Computed values

Formula & Space group & Theory & Remark & Formation energy from the elements [eV atom⁻¹] & experimental value \\
\hline
Pb₂Sc₂O₅ & C2/m, No. 12 & r²SCAN & - & -2.57 & - \\
Cs₂AuCuTe₂ & C2/m, No. 12 & r²SCAN & - & -0.79 & - \\
Ba₂P₂O₅ & P4/mmm, No. 123 & HSE06 & doubtful: it includes the strain energy of another functional's geometry & -1.76 & - \\
Sc₄GaC₂Sb & P6̄m2, No. 187 & LDA & - & -0.74 & - \\
U₃Os₂NiAl₃ & P6̄2m, No. 189 & MACE-MPA-0 (machine-learned potential) & - & -0.34 & - \\
MoS₂ & P6₃mc, No. 186 & RPA@r2SCAN & - & -0.74 & MoS2 (molybdenite, C7, P63/mmc): formation enthalpy -276.1 kJ/mol (298.15 K) \\
VMoPt14 & Imm2 & PET-OMat-S (machine-learned potential) & - & -0.15 & - \\
Hf₃NiP & Cmcm, No. 63 & BEEF-vdW & - & -0.66 & - \\